r2SCAN ΔSCF on r2SCAN+rVV10 geometries gives a C atom (in C8H12HfNO2; bonded to H and 2 O) of the adsorbed product of the step O-Hf(C5H5)(NMe2)2* + HCOOH → O-Hf(C5H5)(NMe2)(O2CH)* + HNMe2 (earlier: HfCp(NMe2)3 binds at O-H and loses NMe2 as HNMe2) on α-cristobalite SiO<sub>2</sub>(101) surface with 4.9 single silanol groups per nm² (coverage = 0.61/nm2) (remark: its lab check passed, but had no case like this; the product may have lower forms; less sure, as electrons probably drifted into a level that the hole pulls down) an E<sub>B</sub>(C 1s) (adsorbate-free surface E<sub>vac</sub> = 0, calibrated to one experimental line) of 294.32 eV.
r2SCAN ΔSCF on r2SCAN+rVV10 geometries predicts that a C atom (bonded to O and Cr, and to Si of the surface) of intact adsorbed Cr(CO)6 on bare Si(100), with buckled dimers (p(2×2)) (coverage 0.85 per nm²) (remark: its lab check passed, but had no case like this; less sure, as electrons probably drifted into a level that the hole pulls down) has an E<sub>B</sub>(C 1s) (adsorbate-free surface E<sub>vac</sub> = 0, calibrated to one experimental line) of 290.66 eV.
PBEsol ΔSCF on r2SCAN+rVV10 geometries predicts that a C atom (bonded to H, O and 2 C) of intact adsorbed iPrOH on bare (0001) surface of α-Al<sub>2</sub>O<sub>3</sub> (coverage = 0.73/nm2) has an E<sub>B</sub>(C 1s) (adsorbate-free surface E<sub>vac</sub> = 0, calibrated to one experimental line) of 292.75 eV.
PBEsol ΔSCF on r2SCAN+rVV10 geometries gives a C atom (bonded to N and 2 C; one of 2 alike) of intact adsorbed benzotriazole on Mo(110) with one threefold-site O atom per two top-layer Mo atoms (2×1 periodicity) (coverage = 0.89/nm2) (remark: its lab check passed, but had no case like this) a binding energy of the C 1s photoemission line (zero at the Fermi level, calibrated using one measured line) of 285.72 eV.
r2SCAN ΔSCF on r2SCAN+rVV10 geometries predicts that a C atom (in C3H7ClSi; bonded to 2 H and 2 C) of reacted Si(nPr)Cl3 (split into C3H7ClSi (on O and Ru) and 2 × Cl (on Ru)) on Ru(0001) slab with an ordered (2×2) overlayer of O adatoms in threefold hcp positions (¼ monolayer) (coverage = 0.99/nm2) (remark: its lab check passed, but had no case like this; other products may be lower) has a binding energy of the C 1s photoemission line (zero at the Fermi level, calibrated using one measured line) of 284.33 eV.
PBEsol ΔSCF on r2SCAN+rVV10 geometries gives a C atom (in C5H7O2; bonded to H and 2 C) of reacted acetylacetone (enol) (split into C5H7O2 (on Hf) and H (on O)) on hydroxylated monoclinic HfO<sub>2</sub>(-111) surface (2.3 terminal OH/nm², 2.3 bridging OH/nm²) (coverage = 0.76/nm2) (remark: its lab check passed, but had no case like this; other products may be lower) an E<sub>B</sub>(C 1s) (adsorbate-free surface E<sub>vac</sub> = 0, calibrated to one experimental line) of 289.58 eV.